{"compound": "delafossite PtCoO2", "method": "GGA-PBE", "remark": "doubtful", "mean density of states in a window of roughly ±0.2 eV centred on E_F [states/eV per atom]": 0.172, "average Fermi velocity [10⁵ m/s]": 6.019}